First-principles data

formula & symmetry & case & method & result \\
\hline
triclinic Sc$_{4}$Hf$_{5}$ZrCo$_{4}$ & #1 & - & PET-OMat-S (machine-learned potential) & bulk modulus B$_{0}$ 90 GPa \\
orthorhombic Ge$_{9}$Si$_{5}$ & #44 & P on the Ge site (site 1 of 9), sublattice concentration 1/18 & HSE06 & theoretical maximum gap around the Fermi energy 0.638 eV; theoretical electronic gap between occupied and empty levels 0.000 eV \\
Hg6AsP3Cl4 & P1 & - & HSE06+D3 & theoretical band gap E$_{g}$ 1.7 eV \\
rhombohedral Ca$_{4}$PdO$_{6}$ & #167 & N on the O site, sublattice concentration 1/24 & PBEsol & total spin magnetic moment of the cell 1 Bohr magnetons; maximum local spin moment 0.562 Bohr magnetons \\
orthorhombic V$_{11}$Pt & #71 & - & PBEsol & DOS within ~0.4 eV of E$_{F}$ 1.131 states/eV per atom; VRH shear modulus G 63.05 GPa; Young's modulus (Voigt–Reuss–Hill average) 172.1 GPa; ν (Hill average) 0.365; v$_{L}$ (polycrystal) 6.075 km s⁻¹; isotropic aggregate V$_{S}$ 2.802 km s⁻¹ \\
rhombohedral Tl$_{2}$InWO$_{3}$F$_{3}$ & #146 & - & r²SCAN & atomic volume 19 Å³ per atom \\
tetragonal BiAlO$_{3}$ & #99 & Ge on the Bi site, sublattice concentration 1/8 & LDA & total spin magnetic moment of the cell 1 Bohr magnetons; maximum local spin moment 0.455 Bohr magnetons \\
tetragonal Hf$_{5}$Si$_{4}$ & #92 & Ta on the Hf site (6-fold site), sublattice concentration 1/20 & r²SCAN & energy of substitution 0.1 eV \\